ScTiCu4GaAl in P4/mmm by r2SCAN meta-GGA → unscreened Drude plasma energy 4.32 eV, position of the lowest plasmon resonance 14.89 eV, solar-weighted absorptance of an optically thick sample 49 %, T_lum (film thickness 10 nm) 37 %, spectral width of the indefinite-permittivity range 0.00 eV, mean imaginary dielectric constant ε₂ due to interband transitions at wavelengths of 800 to 2500 nm 22
triclinic C17H16N2O in #1 by r²SCAN+rVV10 → principal EFG component Vzz at the O site -16.5 ×10²¹ V/m², (Vxx − Vyy)/Vzz at the O site 0.90, O NQCC (absolute value) 10.2 MHz, highest pure quadrupole resonance frequency of oxygen 2.75 MHz